Computed values

When SiSSe (space group P21/c) (+2% uniaxial strain along [001]) is calculated with LDA, the mean electron mass is 0.56 m_e.
We ran LDA+U on Cs2UO2Cl4 (space group C2/m) (+2.25% biaxial strain in the (001) plane) (remark: doubtful) and found that its mean electron mass is 8.20 m_e.
When CaCd₂SSe₂ (space group Imm2) is calculated with BEEF-vdW, the mean electron mass is 0.18 m_e.
We ran vdW-DF-cx on KTlI₂ (space group R-3m) and found that its mean electron mass is 0.40 m_e.
We ran TM on CuVF₆ (space group R-3) and found that its mean electron mass is 1.33 m_e.
We ran rev-vdW-DF2 on AlBNP (space group C2/m) (10 GPa) and found that its mean electron mass is 0.46 m_e.
When Cd₅SeTe₄ (space group I-4m2) is calculated with PBEsol, the mean electron mass is 0.05 m_e.
We ran PBEsol on Tl2PdF3I (space group Amm2) and found that its mean electron mass is 0.66 m_e.